Within r2SCAN meta-GGA, PbCd₃Se₃Te (Pmm2) is found to have a calculated maximum bandgap in the neighbourhood of the Fermi energy of 1.638 eV and a calculated energy separation between the highest filled and lowest empty states of 1.638 eV.